formula	space group	system	functional	electron affinity χ [eV]
Pd₂CrO₆	P1̄, #2	(011̄) face, terminated by 3 O over Pd₂Cr, from the bulk band edges	r2SCAN+rVV10	7.6